Ni2CuGa in I4/mmm by r²SCAN => E_form -0.26 eV per atom
LiLaC in P4/mmm by r2SCAN+rVV10 => E_form 0.19 eV per atom